Calculated properties

compound	space group	method	remark	result
La4Rh2Au	No. 122	DFT-r2SCAN	metallic, and in good metals electrons carry most of the heat	Pugh ratio (K/G) 4.81; longitudinal sound velocity 2.95 km s⁻¹; shear-wave speed cs 1.19 km s⁻¹; Debye sound velocity vD 1.35 km s⁻¹; characteristic Debye temperature Θ 133 K; minimum lattice thermal conductivity 0.33 W/m·K
Ca3ScIn12	No. 123	DFT-r2SCAN	-	N(EF) 0.41 per eV per atom